According to r²SCAN+rVV10, a (011)-oriented surface of triclinic antimony thiophosphate (SbPS4) (space group P-1) has an ionization energy of 6.32 eV. According to r²SCAN, a (001)-oriented surface of monoclinic Cu1 O8 P2 Sr2 (space group C2/m) has an ionization energy of 6.13 eV. According to r²SCAN, a (001)-oriented surface of tetragonal F1 Mg2 N1 (space group I41/amd) has an ionization energy of 4.24 eV. According to r²SCAN+rVV10, the (010) surface of Ag3PS4 (space group Pmn21) has an ionization energy of 5.63 eV.